Simulation summary

- monoclinic InGaZnO4 (P2/m), vacancy on the indium sublattice, Ga and Zn ordered in rows, charge -2, spin 1/2, on the In site with 6 O at a mean 2.19 Å, about Cs symmetry, nucleus: In with 6 O at 2.11 to 2.29 Å, 3.97 Å from the atom with the most spin, mean of 2 alike: HSE06 NQCC of ¹¹⁵In -139 MHz, EFG asymmetry parameter η 0.30, atomic spin population (Voronoi partitioning) 0.000 electrons
- dried amorphous SiO2 substrate with exposed, strained silicon sites and 1.4 × 10¹⁴ free OH groups per cm², N atom (bonded to 2 C and Si, and to Si of the surface) of intact adsorbed SiMe3(NMe2), adsorbed at a surface density of 0.69 × 10¹⁴ per cm²: r2SCAN+rVV10 (remark: one small patch, and a learned potential made the glass; the surface is metastable, as it has a lower form) N–C bond length 1.50 Å, N–Si bond length 1.87 Å, N–Si(surf) bond length 1.94 Å, height relative to the topmost heavy atom of the surface before adsorption 0.2 Å